Simulation summary

With SG4, we obtain for AlNTi2 [C2/m] a DOS within ~0.4 eV of EF of 0.496 states/eV per atom.
With DFT-HSE06, we obtain for Ag2HgS2Se2Si [Fmm2] (remark: without LO-TO splitting) a highest phonon wavenumber at q = 0 (without LO–TO splitting) of 488 1/cm.
With HSEsol+SOC, we obtain for Al3InP2Sb2 [Cm] a calculated smallest direct gap of 1.645 eV and a direction-averaged hole mass mh (harmonic mean) of 0.218 m_0.
Calculations on AlAs5Ga4 [R3m] with PET-MAD-S 1.6+D3(BJ) (machine-learned potential) (remark: without LO-TO splitting) yield a highest phonon wavenumber at q = 0 (without LO–TO splitting) of 381 1/cm.
Calculations on Y6InSnC2 [Fm-3m] with DFT-PBEsol yield a wavenumber of the lowest-lying optical phonon at the Brillouin zone centre (negative if imaginary) of 61.67 1/cm.
With DFT-PBEsol, we obtain for PbZn3S2Se2 [Pm] (remark: without LO-TO splitting) a highest phonon wavenumber at q = 0 (without LO–TO splitting) of 324 1/cm.
Calculations on MgNiPdSc [F-43m] with vdW-DF-cx yield a DOS within ~0.2 eV of EF of 0.634 states/eV per atom and an average band velocity magnitude at EF of 5.465 10⁵ m/s.
Calculations on CaC2-III [C2/m] with HSEsol yield a calculated Eg of 3.49 eV.